compound, symmetry, method, remark, energy of mixing from Ni3B and Co3B in the I-42m structure [meV/atom]
CoNi2B, P1, HISS, doubtful: it includes the strain energy of another functional's geometry, -103.1